Formula & Space group & Functional & Result \\
\hline
strontium calcium lanthanum sulfide (Sr$_2$CaLaS$_4$) & P2/m & r2SCAN+rVV10 & number of electrons in occupied 5d states per La atom 2.1; number of electrons in occupied 4f states per La atom 0.2; La 4f-band center vs. E$_F$ (occupied states) -3.69 eV; number of electrons in occupied 3p states per S atom 5.1; S 3p-band center vs. E$_F$ (occupied states) -4.41 eV \\
tribarium diantimonide & P$\bar{3}$m1 & r2SCAN+rVV10 & number of electrons in occupied 5p states per Ba atom 6.0; barium 5p band centre (filled states only, valence band top at zero) -13.89 eV; number of electrons in occupied 5s states per Sb atom 1.8; antimony 5s band centre (filled states only, valence band top at zero) -8.07 eV; number of electrons in occupied 5p states per Sb atom 5.0; antimony 5p band centre (filled states only, valence band top at zero) -1.28 eV \\
RbCo(SO4)2 & P-1 & r2SCAN+U & number of electrons in occupied 4p states per Rb atom 6.0; rubidium 4p band centre (filled states only, valence band top at zero) -7.88 eV; number of electrons in occupied 3d states per Co atom 6.7; cobalt 3d band centre (filled states only, valence band top at zero) -4.81 eV; number of electrons in occupied 3p states per S atom 1.2; sulfur 3p band centre (filled states only, valence band top at zero) -6.03 eV \\
Sc-Mg compound Sc$_5$Mg$_3$ & P4/mmm & DFT-r2SCAN & number of electrons in occupied 3d states per Sc atom 2.0; Sc 3d-band center vs. E$_F$ (occupied states) -0.91 eV \\
triclinic C13H12AlCl3N2 & P-1, triclinic & r2SCAN+rVV10 & number of electrons in occupied 2p states per N atom 3.9; nitrogen 2p band centre (filled states only, valence band top at zero) -5.33 eV; number of electrons in occupied 1s states per H atom 0.7; hydrogen 1s band centre (filled states only, valence band top at zero) -5.62 eV; number of electrons in occupied 3p states per Al atom 0.8; aluminum 3p band centre (filled states only, valence band top at zero) -3.46 eV \\
Pd-Cu-Ag-Au compound Pd$_2$Cu$_2$Ag$_2$Au & C2/m & DFT-r2SCAN & number of electrons in occupied 4d states per Pd atom 9.5; Pd 4d-band center vs. E$_F$ (occupied states) -2.39 eV; number of electrons in occupied 3d states per Cu atom 9.8; Cu 3d-band center vs. E$_F$ (occupied states) -2.31 eV; number of electrons in occupied 4d states per Ag atom 9.8; Ag 4d-band center vs. E$_F$ (occupied states) -4.72 eV \\
La-Y-Sn compound La$_4$YSn$_3$ & I4/mcm & DFT-r2SCAN & number of electrons in occupied 5s states per Sn atom 1.3; Sn 5s-band center vs. E$_F$ (occupied states) -7.20 eV; number of electrons in occupied 5p states per Sn atom 3.0; Sn 5p-band center vs. E$_F$ (occupied states) -1.88 eV \\
C$_{12}$H$_{15}$CuN$_3$O$_5$ & P$\bar{1}$ & r2SCAN+rVV10 & number of electrons in occupied 2p states per N atom 3.7; nitrogen 2p band centre (filled states only, valence band top at zero) -5.11 eV; number of electrons in occupied 1s states per H atom 0.6; hydrogen 1s band centre (filled states only, valence band top at zero) -6.26 eV; number of electrons in occupied 3d states per Cu atom 9.2; copper 3d band centre (filled states only, valence band top at zero) -2.29 eV \\
CsAtCl$_2$ & R$\bar{3}$m & r2SCAN+rVV10 & number of electrons in occupied 5p states per Cs atom 6.0; cesium 5p band centre (filled states only, valence band top at zero) -7.37 eV; number of electrons in occupied 6p states per At atom 4.7; astatine 6p band centre (filled states only, valence band top at zero) -1.71 eV; number of electrons in occupied 3p states per Cl atom 5.5; chlorine 3p band centre (filled states only, valence band top at zero) -2.45 eV \\
Cd(XeF$_2$)(BF$_4$)$_2$ & P2$_1$/c & r2SCAN+rVV10 & number of electrons in occupied 4d states per Cd atom 10; cadmium 4d band centre (filled states only, valence band top at zero) -5.47 eV; number of electrons in occupied 2p states per B atom 0.8; boron 2p band centre (filled states only, valence band top at zero) -5.45 eV; number of electrons in occupied 5p states per Xe atom 4.6; xenon 5p band centre (filled states only, valence band top at zero) -2.02 eV \\
cesium thallium actinium chloride (CsTl$_2$AcCl$_6$) & R3 & r2SCAN+rVV10 & number of electrons in occupied 5f states per Ac atom 0.4; actinium 5f band centre (filled states only, valence band top at zero) -1.57 eV; number of electrons in occupied 3p states per Cl atom 5.5; chlorine 3p band centre (filled states only, valence band top at zero) -1.60 eV \\
C$_4$H$_{11}$Br$_2$N & Pnma & r2SCAN+rVV10 & number of electrons in occupied 2p states per C atom 3.0; carbon 2p band centre (filled states only, valence band top at zero) -5.38 eV; number of electrons in occupied 1s states per H atom 0.6; hydrogen 1s band centre (filled states only, valence band top at zero) -5.45 eV; number of electrons in occupied 2p states per N atom 2.3; nitrogen 2p band centre (filled states only, valence band top at zero) -6.31 eV \\
bismuth magnesium oxide (Bi$_2$MgO$_4$) & C2/m & DFT-r2SCAN & number of electrons in occupied 6s states per Bi atom 1.7; bismuth 6s band centre (filled states only, valence band top at zero) -8.23 eV; number of electrons in occupied 6p states per Bi atom 1.5; bismuth 6p band centre (filled states only, valence band top at zero) -3.30 eV; number of electrons in occupied 2p states per O atom 5.1; oxygen 2p band centre (filled states only, valence band top at zero) -2.27 eV \\
Mn-Ga-Al compound Mn$_3$Ga$_2$Al$_2$ & C2/m & DFT-r2SCAN & number of electrons in occupied 3d states per Mn atom 5.8; Mn 3d-band center vs. E$_F$ (occupied states) -2.48 eV; number of electrons in occupied 4s states per Ga atom 1.1; Ga 4s-band center vs. E$_F$ (occupied states) -7.04 eV; number of electrons in occupied 4p states per Ga atom 2.5; Ga 4p-band center vs. E$_F$ (occupied states) -3.94 eV \\
SrCaGaAl & Amm2 & DFT-r2SCAN & number of electrons in occupied 4s states per Ga atom 1.4; Ga 4s-band center vs. E$_F$ (occupied states) -5.97 eV; number of electrons in occupied 4p states per Ga atom 3.0; Ga 4p-band center vs. E$_F$ (occupied states) -1.48 eV; number of electrons in occupied 3p states per Al atom 2.8; Al 3p-band center vs. E$_F$ (occupied states) -1.52 eV \\
C$_{20}$H$_{20}$Cl$_2$N$_2$O$_4$ & P$\bar{1}$ & r2SCAN+rVV10 & number of electrons in occupied 2p states per C atom 2.6; carbon 2p band centre (filled states only, valence band top at zero) -5.72 eV; number of electrons in occupied 1s states per H atom 0.6; hydrogen 1s band centre (filled states only, valence band top at zero) -6.11 eV; number of electrons in occupied 2p states per O atom 4.6; oxygen 2p band centre (filled states only, valence band top at zero) -3.65 eV \\
Ba-Au-Sn compound BaAu$_{11}$Sn & C2/m & DFT-r2SCAN & number of electrons in occupied 5p states per Sn atom 3.0; Sn 5p-band center vs. E$_F$ (occupied states) -4.09 eV \\
platinum vanadium telluride (PtV$_2$Te$_6$) & C2/m & r2SCAN+rVV10 & number of electrons in occupied 5p states per Te atom 4.2; Te 5p-band center vs. E$_F$ (occupied states) -3.26 eV \\
LaInS3 & Pnma & DFT-r2SCAN & number of electrons in occupied 5d states per La atom 1.7; number of electrons in occupied 4f states per La atom 0.2; lanthanum 4f band centre (filled states only, valence band top at zero) -1.79 eV; number of electrons in occupied 5s states per In atom 0.9; indium 5s band centre (filled states only, valence band top at zero) -6.35 eV; number of electrons in occupied 5p states per In atom 1.6 \\
tantalum vanadium germanide (TaVGe$_4$) & C2/m & DFT-r2SCAN & number of electrons in occupied 4p states per Ge atom 2.7; Ge 4p-band center vs. E$_F$ (occupied states) -3.75 eV \\
Ag2HgGeF8 & P2/m & DFT-r2SCAN & number of electrons in occupied 4p states per Ge atom 0.7; germanium 4p band centre (filled states only, valence band top at zero) -6.31 eV; number of electrons in occupied 2p states per F atom 5.6; fluorine 2p band centre (filled states only, valence band top at zero) -4.26 eV \\
Li3Bi2NpSe6 & C2/m & DFT-r2SCAN & number of electrons in occupied 4p states per Se atom 4.8; selenium 4p band centre (filled states only, valence band top at zero) -2.67 eV \\
AuIn$_2$S$_3$Cl & R$\bar{3}$m & DFT-r2SCAN & number of electrons in occupied 5d states per Au atom 9.6; gold 5d band centre (filled states only, valence band top at zero) -2.76 eV; number of electrons in occupied 5s states per In atom 0.9; indium 5s band centre (filled states only, valence band top at zero) -6.16 eV; number of electrons in occupied 5p states per In atom 1.5; number of electrons in occupied 3p states per S atom 4.7 \\
Li2LaAlO4 & I-42m & DFT-r2SCAN & number of electrons in occupied 2p states per O atom 5.1; oxygen 2p band centre (filled states only, valence band top at zero) -1.52 eV \\
Ba-Zn-Ga compound Ba$_2$ZnGa$_2$ & Immm & DFT-r2SCAN & number of electrons in occupied 5p states per Ba atom 6.0; Ba 5p-band center vs. E$_F$ (occupied states) -14.19 eV; number of electrons in occupied 3d states per Zn atom 9.9; Zn 3d-band center vs. E$_F$ (occupied states) -7.37 eV; number of electrons in occupied 4s states per Ga atom 1.6; Ga 4s-band center vs. E$_F$ (occupied states) -5.79 eV \\
BaRhAsO$_6$ & P312 & DFT-r2SCAN & number of electrons in occupied 4p states per As atom 1.1; arsenic 4p band centre (filled states only, valence band top at zero) -5.75 eV; number of electrons in occupied 2p states per O atom 4.9; oxygen 2p band centre (filled states only, valence band top at zero) -3.18 eV \\
cobalt nickel palladium nitride (Co$_2$NiPdN) & P4/mmm & DFT-r2SCAN & number of electrons in occupied 3d states per Co atom 7.6; Co 3d-band center vs. E$_F$ (occupied states) -2.84 eV; number of electrons in occupied 3d states per Ni atom 8.7; Ni 3d-band center vs. E$_F$ (occupied states) -2.23 eV; number of electrons in occupied 4d states per Pd atom 9.4; Pd 4d-band center vs. E$_F$ (occupied states) -2.90 eV \\
zirconium titanium zinc carbide (Zr$_2$Ti$_4$Zn$_3$C$_3$) & C2/c & DFT-r2SCAN & number of electrons in occupied 4d states per Zr atom 3.1; Zr 4d-band center vs. E$_F$ (occupied states) -2.31 eV; number of electrons in occupied 3d states per Ti atom 2.9; Ti 3d-band center vs. E$_F$ (occupied states) -2.12 eV; number of electrons in occupied 3d states per Zn atom 9.9; Zn 3d-band center vs. E$_F$ (occupied states) -6.99 eV \\
C$_{14}$H$_{10}$CdN$_6$S$_2$ & P$\bar{1}$ & r2SCAN+rVV10 & number of electrons in occupied 4d states per Cd atom 10; cadmium 4d band centre (filled states only, valence band top at zero) -7.04 eV; number of electrons in occupied 2p states per C atom 2.7; carbon 2p band centre (filled states only, valence band top at zero) -5.18 eV; number of electrons in occupied 2p states per N atom 3.5; nitrogen 2p band centre (filled states only, valence band top at zero) -3.83 eV \\
calcium lanthanum nickel silicide (CaLaNi$_4$Si$_2$) & P$\bar{6}$m2 & DFT-r2SCAN & number of electrons in occupied 5d states per La atom 2.1; La 5d-band center vs. E$_F$ (occupied states) -2.48 eV; number of electrons in occupied 4f states per La atom 0.2; La 4f-band center vs. E$_F$ (occupied states) -1.80 eV; number of electrons in occupied 3d states per Ni atom 8.9; Ni 3d-band center vs. E$_F$ (occupied states) -2.07 eV \\
Cd3PI2Br & Pm & r2SCAN+rVV10 & number of electrons in occupied 4d states per Cd atom 10; cadmium 4d band centre (filled states only, valence band top at zero) -8.09 eV; number of electrons in occupied 3p states per P atom 4.6; phosphorus 3p band centre (filled states only, valence band top at zero) -1.48 eV; number of electrons in occupied 5p states per I atom 5.6; iodine 5p band centre (filled states only, valence band top at zero) -2.14 eV \\
yttrium indium oxide (Y$_3$InO$_6$) & R$\bar{3}$ & DFT-r2SCAN & number of electrons in occupied 2p states per O atom 5.0; oxygen 2p band centre (filled states only, valence band top at zero) -1.45 eV \\